## lone Na ad-atom on Co(0001)
r2SCAN+rVV10 results
remark: this method missed its lab check on metal adatoms
adsorption energy relative to the free atom (negative = bound): -2.426 eV